Si: silicon with 1 Au, 2 C and 2 H added, and 2 Si removed, structure 787bb4; PBEsol; energy difference ΔE with respect to the starting configuration: -3.37 eV
HfO2: polar orthorhombic HfO2 with 2 Si added, and 2 Hf and 1 O removed, in charge state +2, structure 440022; DFT (r2SCAN); energy difference ΔE with respect to the starting configuration: -0.20 eV